## CaH2GeO4 (I-42d), at 6 GPa
r²SCAN results
volume: 10 Å³/atom